First-principles data

According to SevenNet-0 (machine-learned potential), cubic Mo₃Nb(110) surface in #225 (11.2 Å slab) has a surface energy σ of 2.3 J/m².
According to HSE06, orthorhombic Sb₃ScTeY₃ in #38 (remark: doubtful: it includes the strain energy of another functional's geometry) has a ΔHf of -1.4 eV/atom.